| Crystal | Symmetry | System | Theory | Remark | Result | expt. |
|---|---|---|---|---|---|---|
| tetragonal CsCd4As3 | P4/mmm | Ba_Cs defect, 1-in-4 replacement | PBEsol+D3(BJ) | - | calculated gap between filled and empty levels 0.000 eV | - |
| tetragonal TaAsO5 | P4/nmm | - | DFT (PBEsol) | doubtful: it includes the strain energy of another functional's geometry | energy of formation -2.0 eV/atom | - |
| rhombohedral PbCdTe2 | R-3m | V_Cd^0 defect, 28-atom simulation cell, with respect to the elemental phases | DFT (PBEsol) | - | defect formation energy 1.3 eV | - |
| rhombohedral BiSbSeTe2 | R3m | freestanding sheet, 1-layer slab | PBE+D3 | doubtful: it includes the strain energy of another functional's geometry | energy of formation -0.2 eV/atom | - |
| tetragonal SnGeO4(110) | I41md | 9.4 Å thick layer | PBE+D3 | doubtful: it includes the strain energy of another functional's geometry | surface energy 1.1 J/m2 | - |
| tetragonal HfSiO4(100) | I-4m2 | 5.6 Å thick layer | HSE06@PBE | - | calculated smallest direct gap 5.272 eV | - |
| rhombohedral In2Al2P3As | R3m | V_Al^0 defect (next to 3 As and 1 P), 32-atom host supercell | r2SCAN meta-GGA | - | mean outward shift of the defect site's first shell of neighbours 0.045 Å; largest shift of a host atom 0.348 Å | - |
| Ba2CuO3 | Immm | (010) surface, 6.2 Å film | PBE+D3(BJ) | doubtful: it includes the strain energy of another functional's geometry | surface energy 1.0 J/m2 | - |
| ZrNbCN | P3m1 | - | PET-OMAD-S (machine-learned potential) | - | shear modulus (Hill average) 144.4 GPa; Young's modulus (Hill average) 363.6 GPa; elastic constant C11 459.3 GPa; elastic constant C12 158.6 GPa; elastic constant C13 128.5 GPa; elastic constant C33 509.6 GPa | - |
| tetragonal ThGeSe | I4/mmm | In_Ge defect, 1-in-10 replacement | PET-MAD-S 1.6 (machine-learned potential) | - | substitution energy 0.8 eV | - |
| trigonal ScIn2Al3N6(10-10) | P31m | 4.9 Å thick layer | DFT (PBEsol) | - | ionization energy 5.2 eV | - |
| trigonal Ga2AlN3(11-20) | P3m1 | 4.7 Å thick layer | PBE0@PBE | - | ionization energy 6.7 eV | - |
| trigonal MnPdTe2(10-10) | P-3m1 | 3.6 Å thick layer | DFT (PBEsol) | - | density of states within about 0.2 eV of the Fermi level 0.629 states/eV per atom; spin polarisation near the Fermi level -17.09 %; largest spin moment on one atom 3.977 μB | - |
| orthorhombic SnSi3 | Fmm2 | - | DFT (PBE) | - | volume 25 Å³/atom | - |
| trigonal Pb3SSeTe(11-20) | P3m1 | 8.9 Å thick layer | HSE06 hybrid DFT | - | electron affinity 3.4 eV | - |
| ZrGeSi4N8 | Pm | - | MACE-MPA-0+D3(BJ) (machine-learned potential) | doubtful: the cell and its end members may not have kept one structure | energy of mixing from GeSi2N4 and ZrSi2N4 in the P21/m structure 45.50 meV/atom | - |
| trigonal La2Pd4CdPb(10-10) | P-3m1 | 12.1 Å thick layer | DFT (PBEsol) | - | work function 3.4 eV | - |
| monoclinic Li2GaAlO4 | C2/m | - | DFT (PBEsol) | - | mean electron mass 0.48 m_e | - |
| In2AlN3 | Cmc21 | (100) surface, 15.4 Å film | DFT (PBE) | - | electron affinity 4.4 eV | - |
| rhombohedral Na8HfO6 | R-3 | - | SevenNet-0 (machine-learned potential) | - | bulk modulus 61 GPa | - |
| monoclinic Al4PAs2Sb | Pm | As_i^0 defect, 32-atom host supercell | DFT (PBE) | - | largest shift of a host atom 0.855 Å | - |
| B1 KF | - | - | DFT (PBE) | - | calculated widest gap near the Fermi level 6.332 eV; calculated gap between filled and empty levels 6.332 eV | band gap = 10.7 eV (rocksalt) |
| orthorhombic VPtNi(010) | Imm2 | 9.1 Å thick layer | SevenNet-0 (machine-learned potential) | - | surface energy 2.1 J/m2 | - |
| MgCdS2 | P3m1 | (11-20) surface, 6.2 Å film | PET-MAD-S 1.6 (machine-learned potential) | - | surface energy 0.6 J/m2 | - |